DFT results

| crystal | system | method | remark | result |
|---|---|---|---|---|
| low-density a-InGaZnO4 model with ρ = 5.53 g·cm⁻³ | O atom (bonded to 2 In, 1 Ga and 1 Zn; 3.54 Å from the defect) at an O vacancy holding one H (charge +1; as H on metal; the missing O was bonded to 2 In and 1 Zn; nearest metals In at 1.9 Å, In at 2.0 Å, In at 3.2 Å, Zn at 3.4 Å and In at 3.4 Å) | DFT (r2SCAN) | such values missed their lab check; a learned potential made the glass; includes a lasting rearrangement of the glass | quadrupole coupling C_Q of ¹⁷O 2.13 MHz; field-gradient asymmetry η 0.43 |
| elementary step CH3C(C)CHC(CH2)CH2* + * → CH3C(C)CC(CH2)CH2* + H* on Ru(10-15) | - | optB88-vdW//rev-vdW-DF2 | the same calculation in rev-vdW-DF2 missed its lab check | activation barrier from the adsorbed reactant 0.85 eV |
| Mo(NH2)(CO)2* dissociation to Mo(NH)(CO)2* and H* on the Mo/N termination of β-Mo2N(001) | - | r²SCAN+rVV10//rev-vdW-DF2 | the same calculation in rev-vdW-DF2 missed its lab check; the surface itself rearranges | activation barrier from the adsorbed reactant 1.97 eV |
| gaseous Mo(NtBu)2Me | name: bis(tert-butylimido)(methyl)molybdenum | ωB97M-V//ωB97X-D3(BJ) | - | Mo 4d share of the orbital emptied by vertical ionization 58 %; Mo 5s share of the orbital emptied by vertical ionization 17 %; N 2p share of the orbital emptied by vertical ionization 16 %; share of the orbital emptied by vertical ionization that lies outside the free atoms' occupied shells 4 %; root-mean-square radius of the orbital emptied by vertical ionization 1.6 Å |
| zinc-blende BN | substitutional beryllium impurity at the boron site | hybrid DFT (HSE06) | a further charge may be stable; not checked against measurements | highest stable charge 0.00 e; lowest stable charge -1 e |
| acetic acid adsorbed on fluorinated α-Al2O3(0001), with 15.3 bridging F per nm² | not dissociated, surface concentration 0.73E14 cm-2 | ωB97M-V//r²SCAN+rVV10 | not checked against measurements | adsorption energy (negative if bound) -0.31 eV |
| gaseous RuCpH | name: (cyclopentadienyl)hydridoruthenium | PBE0-D3(BJ)//ωB97X-D3(BJ) | not checked against measurements; a ground state's spin is unsure | adiabatic electron affinity 0.55 eV; anion vertical detachment energy 0.75 eV |
| C54 TiSi2(001) / 4 atomic planes of Mo2N (fcc metal with ordered N in half of its octahedral holes)(001) / C54 TiSi2(001) junction | bottom → top, 7:8:7 in-plane cells, strain ε_max = 2%, twist between close-packed rows θ12 = 14° and θ23 = 14°, a < b < c | RPBE | the same calculation in r2SCAN missed its lab check; an idealized interface | work of adhesion (between the Mo2N and the upper TiSi2) 2.52 J/m² |